Task: estimate the ωB97M-V/C-PCM//B3LYP-D4 result for HF2⁻-induced splitting of Si(CH3)2(NH2)-NHSiH3 (SiCN model cluster) at its Si–N bond under aqueous conditions (with 3 extra explicit water molecules and 1 M etchant, via an associative route) (remark: this method missed its lab check; the change with temperature is unreliable; probably overstates the barrier, as another protonated group would leave first; ωB97M-V's Si-N barriers are far below those from measured etch rates).
Answer: log₁₀(k_TST/s⁻¹) per bond (80 °C, [etchant] = 1 M) -0.2

Task: estimate the PBEsol ΔSCF on r2SCAN+rVV10 geometries result for a surface Ir atom (bonded to 9 Ir, and to F of the adsorbate; level with the adsorbate-free surface's top heavy atom; one of 3 alike) beside reacted ClF3 (split into Cl (on Ir) and 3 × F (on Ir)) on adsorbate-free Ir(111) (surface concentration Γ = 0.98 nm⁻²) (remark: its lab check passed, but had no case like this; other products may be lower).
Answer: Ir 4f7/2 binding energy (referenced to the Fermi level, calibrated to one measured line) 60.95 eV and Ir 4f7/2 BE shift from the substrate signal 0.14 eV

Task: estimate the RPBE-D3//r2SCAN+rVV10 result for N2O on (2×1) Si0.5Ge0.5(100) with the dimer dangling bonds saturated by hydrogen, one H per dimer atom (molecularly adsorbed at 0.82 per nm²) (remark: not checked against measurements; one random arrangement of the alloy; at best metastable, as a reacted form is lower in r2SCAN+rVV10).
Answer: electronic adsorption energy ΔE_ads, exothermic negative -0.16 eV

Q: What does transition-state theory on rev-vdW-DF2//r2SCAN+rVV10 (no better than guessing on published processes) give for the initial uptake of SiHCl3 with no inhibitor on Si0.5Ge0.5(100)-(2×1), with one H on each dimer atom versus amorphous SiO2 with 4.1 OH per nm² (under 10 Pa of precursor) (remark: this method missed its lab check on sticking probabilities; first steps on ideal surfaces, not a film's selectivity; one patch of a glass that a learned potential made; the limits are for a further step that takes 1 s or no time; the slab has a lower form; this approach missed its lab check on selectivity; uptake on H-terminated SiGe may be too high)?
A: The lower bound on log₁₀ of the uptake rate on H-passivated SiGe relative to that on SiO2 (T = 400 °C) is -5.8, the lower bound on log₁₀ of the uptake rate on H-passivated SiGe relative to that on SiO2 (T = 500 °C) is -4.7, the lower bound on log₁₀ of the uptake rate on H-passivated SiGe relative to that on SiO2 (T = 600 °C) is -3.9, the upper bound on log₁₀[r_uptake(H-terminated SiGe)/r_uptake(SiO2)] at T = 400 °C is -3.4, the upper bound on log₁₀[r_uptake(H-terminated SiGe)/r_uptake(SiO2)] at T = 500 °C is -2.7 and the upper bound on log₁₀[r_uptake(H-terminated SiGe)/r_uptake(SiO2)] at T = 600 °C is -2.1.